First-principles data

[r2SCAN+rVV10 shifted to the HSE06 gap] C10H8Cl2MnN2 (Pban): refractive index at 589 nm (along a) = 2.01, refractive index at 589 nm (along b) = 1.90, refractive index at 589 nm (along c) = 1.64
[r2SCAN+rVV10 shifted to the HSE06 gap] RbLiCuBr4 (P-1): refractive index at 589 nm (at 35° from c) = 2.18, refractive index at 589 nm (at 35° from a) = 2.31, refractive index at 589 nm (at 39° from b) = 2.52
[r2SCAN shifted to the HSE06 gap] La7Y5Nb4O28 (Pm): refractive index at 589 nm (along b) = 2.08, refractive index at 589 nm (nearly perpendicular to the bc plane) = 2.12, refractive index at 589 nm (at 3° from c) = 2.14
[r2SCAN+rVV10 shifted to the HSE06 gap] InAlSe3 (Cmc21): refractive index at 589 nm (along a) = 2.97, refractive index at 589 nm (along b) = 2.92, refractive index at 589 nm (along c) = 2.97
[r2SCAN+rVV10 shifted to the HSE06 gap] Ba2Ca2P2S (I4/mmm): refractive index at 589 nm (across c) = 3.25, refractive index at 589 nm (along c) = 3.17
[r2SCAN shifted to the HSE06 gap] SrEu(CN2)I2 (Cm): refractive index at 589 nm (at 18° from c) = 1.78, refractive index at 589 nm (along b) = 1.82, refractive index at 589 nm (at 13° from a) = 2.00
[r2SCAN+rVV10 shifted to the HSE06 gap] PtO2(O2) (C2/m): refractive index at 589 nm (nearly perpendicular to the ab plane) = 1.98, refractive index at 589 nm (at 5° from a) = 2.34, refractive index at 589 nm (at 5° from b) = 2.35
[r2SCAN+rVV10 shifted to the HSE06 gap] C28H20N2O4 (P-1): refractive index at 589 nm (at 22° from c) = 1.70, refractive index at 589 nm (at 28° from b) = 2.00, refractive index at 589 nm (at 31° from a) = 2.24
[r2SCAN shifted to the HSE06 gap+SOC] PbBi2S4 (Pnma): refractive index at 589 nm (along a) = 4.46, refractive index at 589 nm (along b) = 4.79, refractive index at 589 nm (along c) = 4.85
[r2SCAN+rVV10 shifted to the HSE06 gap] Rb2CuAuBr6 (I4/mmm): refractive index at 589 nm (across c) = 0.95, refractive index at 589 nm (along c) = 2.52
[r2SCAN+rVV10 shifted to the HSE06 gap] C6H6BrNO2 (P21/c): refractive index at 589 nm (nearly perpendicular to the bc plane) = 1.58, refractive index at 589 nm (along b) = 1.92, refractive index at 589 nm (at 8° from c) = 1.97
[r2SCAN+rVV10 shifted to the HSE06 gap] La2AgGaTe5 (Cmc21): refractive index at 589 nm (along a) = 3.94, refractive index at 589 nm (along b) = 3.77, refractive index at 589 nm (along c) = 3.86
[r2SCAN+rVV10 shifted to the HSE06 gap] RbLiHgTe2 (I-4m2): refractive index at 589 nm (across c) = 3.10, refractive index at 589 nm (along c) = 3.01
[r2SCAN+U shifted to the HSE06 gap] Na3CoIn3O8 (R-3m): refractive index at 589 nm (across c) = 2.17, refractive index at 589 nm (along c) = 1.95
[r2SCAN shifted to the HSE06 gap] AuInO2 (P63/mmc): refractive index at 589 nm (across c) = 2.48, refractive index at 589 nm (along c) = 2.23
[r2SCAN shifted to the HSE06 gap] AgBiMoO5 (C2/c): refractive index at 589 nm (at 3° from a) = 2.16, refractive index at 589 nm (nearly perpendicular to the ab plane) = 2.30, refractive index at 589 nm (along b) = 2.26
[r2SCAN+rVV10 shifted to the HSE06 gap] PdPaBr6 (C2/m): refractive index at 589 nm (along c) = 1.67, refractive index at 589 nm (along b) = 2.20, refractive index at 589 nm (perpendicular to the bc plane) = 2.45
[r2SCAN shifted to the HSE06 gap] RbCm(SO4)2 (P2/c): refractive index at 589 nm (at 24° from c) = 1.59, refractive index at 589 nm (along b) = 1.62, refractive index at 589 nm (at 19° from a) = 1.62
[r2SCAN+U shifted to the HSE06 gap] LiBaMnO3 (Cmcm): refractive index at 589 nm (along a) = 2.04, refractive index at 589 nm (along b) = 1.92, refractive index at 589 nm (along c) = 2.12
[r2SCAN+rVV10 shifted to the HSE06 gap] Cu2CdGeTe3S (Cm): refractive index at 589 nm (at 19° from c) = 3.24, refractive index at 589 nm (along b) = 3.28, refractive index at 589 nm (at 54° from a) = 3.52
[r2SCAN shifted to the HSE06 gap] CaYPuO6 (P-31c): refractive index at 589 nm (across c) = 2.29, refractive index at 589 nm (along c) = 2.09
[r2SCAN+rVV10 shifted to the HSE06 gap] ordered Mg0.5Hg0.5Te (P-4m2): refractive index at 589 nm (across c) = 3.22, refractive index at 589 nm (along c) = 3.19
[r2SCAN+rVV10 shifted to the HSE06 gap] Cs3Tm3PuS8 (R-3m): refractive index at 589 nm (across c) = 2.50, refractive index at 589 nm (along c) = 2.14
[r2SCAN shifted to the HSE06 gap+SOC] CsRb2PbBr5 (Immm): refractive index at 589 nm (along a) = 2.10, refractive index at 589 nm (along b) = 1.85, refractive index at 589 nm (along c) = 1.87